Simulation summary

RuPdAs in F-43m by PET-OMat-S (machine-learned potential) -> volume 16 Å³ per atom
Fe7 Ni1 in I4/mmm by r2SCAN -> magnetic moment 2.5 μB per atom